First-principles data

| Formula | Space group | Functional | Remark | Magnetic moment [μB/atom] |
|---|---|---|---|---|
| Ti2PtO6 | P-31m | r2SCAN+rVV10 | - | 0.0 |
| TcBa2NaO6 | Fm-3m | DFT-r2SCAN | - | 0.0 |
| BHS | I-4 | DFT-r2SCAN | - | 0.0 |
| KCl9 | Cmmm | DFT-r2SCAN | - | 0.0 |
| Hg2Cu3S2Cl3 | Imm2 | r2SCAN+rVV10 | - | 0.0 |
| FeCr3S6 | R3 | DFT-r2SCAN | - | 0.4 |
| Mo6PbSe6S2 | R-3 | DFT-r2SCAN | - | 0.0 |
| Fe4Co2IrPd | P4/mmm | DFT-r2SCAN | - | 2.2 |
| hexagonal rubidium manganese trichloride | P6_3/mmc | r2SCAN+rVV10 | - | 0.0 |
| Zn2As2O7 (zinc pyroarsenate) | C2/m | DFT-r2SCAN | - | 0.0 |
| Ho3Hg | P21/m | DFT-r2SCAN | 4f moments left out | 0.0 |
| monoclinic thallium gallium diselenide | C2/c | DFT-r2SCAN | - | 0.0 |